Calculated properties

compound & symmetry & system & theory & remark & ΔEf [eV] \\
\hline
orthorhombic Y6RuRh5 & Cmmm, #65 & neutral antisite Y on the Rh sublattice (Y_Rh) (site 1 of 3), 36-atom supercell, referenced to the pure elements & PBEsol & - & 2.79 \\
Pb8S5SeTe2 & P2/m & neutral Pb vacancy (next to 3 S, 2 Se and 1 Te), 32-atom cell, from the pure elements & vdW-DF & doubtful: it includes the strain energy of another functional's geometry & 2.65 \\
rhombohedral NbSn2S6 & R-3, #148 & neutral interstitial Sn (Sn_i), 36-atom supercell, referenced to the pure elements & HSE06+D3(BJ) & doubtful: it includes the strain energy of another functional's geometry & -0.79 \\
tetragonal Ti9NbZn2 & P4/mmm, #123 & neutral vacant Ti site (Vac_Ti) (site 1 of 4), 24-atom supercell, referenced to the pure elements & HSE06 & doubtful: it includes the strain energy of another functional's geometry & 2.67 \\
SrBiNO5 & P1 & neutral O vacancy (site 5 of 6), 32-atom cell, from the pure elements & SevenNet-l3i5 (machine-learned potential) & - & 3.24 \\
Mg4In3Ga2 & C2/m & neutral In-on-Mg antisite (next to 1 Ga, 7 In and 4 Mg), 36-atom cell, from the pure elements & r²SCAN & - & 0.31 \\
orthorhombic HfTi2N4 & Cmcm, #63 & neutral vacant Ti site (Vac_Ti), 42-atom supercell, referenced to the pure elements & r²SCAN & - & 9.91 \\
PbC4O4 & I41/amd & neutral C vacancy (2-fold site), 36-atom cell, from the pure elements & HSE06 & - & 1.75 \\